Simulation summary

| Formula | Symmetry | Method | Modulus of rigidity [GPa] | Modulus of elasticity in tension [GPa] |
|---|---|---|---|---|
| Sc6SeS3 | P21/m | r2SCAN | 46 | 117 |
| Li1 Mn2 O10 P3 | #11 | r2SCAN+U | 46 | 121 |
| F11 Li4 O1 V3 | #1 | r2SCAN+U | 37 | 94 |
| C1 Er2 Te1 | #194 | r2SCAN+rVV10 | 68 | 167 |
| Os2 Sc1 Zr1 | #225 | r2SCAN | 99 | 254 |
| wurtzite LaN | #186 | r2SCAN | 21 | 58 |
| SnW2O8 | C2/c | r2SCAN+rVV10 | 47 | 124 |
| Ba1 Cr1 O7 P2 | #2 | r2SCAN+U | 25 | 66 |
| PbS3 | P21/m | r2SCAN+rVV10 | 12 | 29 |
| Hf2 S3 Se3 | #6 | r2SCAN+D4 | 21 | 53 |
| Rh2 Sr2 Zn1 | #71 | r2SCAN | 26 | 70 |
| Ag4 Zn2 Zr3 | #66 | r2SCAN | 53 | 136 |